Simulation summary

Compound & Theory & Areal energy density of the interface [J/m^2] \\
\hline
AuPb$_2$/Ge(111) contact & r2SCAN & 0.54 \\